[r2SCAN] L10 NiFe in P4/mmm, no. 123, nickel-site vanadium, x_V = 6.25% (remark: doubtful): N(E) within ~0.4 eV of E_F = 0.655 states/eV per atom, spin polarization near E_F = -56.50 %, M_tot per cell = 52.61 Bohr magnetons, maximum local spin moment = 2.937 Bohr magnetons
[HISS] Mo2Ir3Co3 in P-6m2, no. 187, molybdenum-site tungsten (site 1 of 2), 1 out of 6: N(E) within ~0.4 eV of E_F = 0.307 states/eV per atom, spin polarization near E_F = 4.43 %, M_tot per cell = 17.55 Bohr magnetons, maximum local spin moment = 2.227 Bohr magnetons
[vdW-DF3-opt1] Sr2RhPtN in P4/mmm, O substituting for N, 16.7% O: N(E) within ~0.4 eV of E_F = 0.358 states/eV per atom
[HSE06] La3InO in R-3m, no. 166, indium-site silicon, 1 out of 7: N(E) within ~0.4 eV of E_F = 0.560 states/eV per atom
[r2SCAN] Ti3NiGe2Si2 in Pm, no. 6, nickel-site silver, 1 out of 4: N(E) within ~0.4 eV of E_F = 0.521 states/eV per atom
[r2SCAN+SOC] Au3Cu in Pm-3m, no. 221, gold-site mercury, x_Hg = 8.33%: N(E) within ~0.4 eV of E_F = 0.275 states/eV per atom
[rev-vdW-DF2] Sb4As2TeS3 in Cm: N(E) within ~0.4 eV of E_F = 0.075 states/eV per atom
[PBEsol] hexagonal Pt2Si, silicon-site chromium (site 1 of 2), x_Cr = 11.1%: N(E) within ~0.4 eV of E_F = 0.378 states/eV per atom, spin polarization near E_F = 39.61 %, M_tot per cell = 2.239 Bohr magnetons, maximum local spin moment = 2.262 Bohr magnetons
[SG4] Rh3GeBi2 in Cm, no. 8: N(E) within ~0.4 eV of E_F = 0.545 states/eV per atom
[rev-vdW-DF2] LaPdGe2 in Cmcm, no. 63: N(E) within ~0.4 eV of E_F = 0.413 states/eV per atom
[HISS+SOC] Ta4AlC3 in P63/mmc, no. 194: N(E) within ~0.4 eV of E_F = 0.262 states/eV per atom
[PBEsol] MgPtTe in F-43m, I substituting for Te, 1 in 8: N(E) within ~0.4 eV of E_F = 0.236 states/eV per atom
[rSCAN] TiNb3 in P4/mmm, no. 123: N(E) within ~0.4 eV of E_F = 1.522 states/eV per atom
[r2SCAN] Ti3In in Pm-3n, no. 223, neutral indium on the titanium site, periodic cell with 32 atoms: N(E) within ~0.4 eV of E_F = 1.261 states/eV per atom
[BEEF-vdW] La2ZnN2 in I4/mmm, no. 139, zinc-site gallium, 1 out of 5: N(E) within ~0.4 eV of E_F = 0.295 states/eV per atom
[LDA] Hf3Nb4C2N5 in P1, no. 1: N(E) within ~0.4 eV of E_F = 0.341 states/eV per atom
[LDA] CeSnS4 in P4/mmm, no. 123: N(E) within ~0.4 eV of E_F = 0.841 states/eV per atom
[PBEsol] Hf2Ti4In3 in C2/m, no. 12, neutral interstitial oxygen, periodic cell with 27 atoms: N(E) within ~0.4 eV of E_F = 0.932 states/eV per atom
[LDA] Ta5As2P3 in P-6m2, no. 187: N(E) within ~0.4 eV of E_F = 0.165 states/eV per atom
[r2SCAN] NiCu3Al6 in P3m1, no. 156, neutral aluminum vacancy (site 1 of 6), periodic cell with 30 atoms: N(E) within ~0.4 eV of E_F = 0.185 states/eV per atom
[r2SCAN] BaInAuGe2 in I4mm, no. 107, neutral gold vacancy, periodic cell with 25 atoms: N(E) within ~0.4 eV of E_F = 0.379 states/eV per atom
[r2SCAN] Ba5Ag3 in Fmmm, no. 69, silver-site magnesium (10-fold site), 1 out of 12: N(E) within ~0.4 eV of E_F = 1.011 states/eV per atom
[PBEsol] FeCo2S4 in I41/amd, neutral S vacancy, 28-atom cell (remark: doubtful: the cell isn't fully relaxed): N(E) within ~0.4 eV of E_F = 0.747 states/eV per atom, spin polarization near E_F = -2.95 %, M_tot per cell = 2.585 Bohr magnetons, maximum local spin moment = 2.386 Bohr magnetons
[r2SCAN] Ta3Nb4CN6 in I4mm, no. 107, niobium-site antimony (site 3 of 4), x_Sb = 12.5%: N(E) within ~0.4 eV of E_F = 0.404 states/eV per atom
[LDA] Ca2Ir2GaSi in P4mm, no. 99: N(E) within ~0.4 eV of E_F = 0.415 states/eV per atom
[AM05] Mg4La2AuAg in Amm2, no. 38: N(E) within ~0.4 eV of E_F = 0.644 states/eV per atom
[r2SCAN] Zn2AlTe4 in P-42m, no. 111, aluminum-site cadmium, 1 out of 4: N(E) within ~0.4 eV of E_F = 0.592 states/eV per atom
[r2SCAN] CaAu6Si2 in P4/mmm, no. 123, neutral silicon vacancy, periodic cell with 36 atoms: N(E) within ~0.4 eV of E_F = 0.302 states/eV per atom
[PBEsol] Y2PtZn3 in Pmm2, Al substituting for Zn (next to 2 Pt and 1 Zn), 1 in 24: N(E) within ~0.4 eV of E_F = 0.639 states/eV per atom
[HSE06] CaLaPt2Ni6B2 in P6/mmm, neutral La-on-Pt antisite, 36-atom cell: N(E) within ~0.4 eV of E_F = 0.292 states/eV per atom
[HSE06] A15 Mo3Pt in Pm-3n, no. 223, platinum-site gallium, 1 out of 8: N(E) within ~0.4 eV of E_F = 0.738 states/eV per atom
[rVV10] BaBi4O6Br2 in I4/mmm, neutral Bi vacancy (site 2 of 2), 26-atom cell: N(E) within ~0.4 eV of E_F = 0.486 states/eV per atom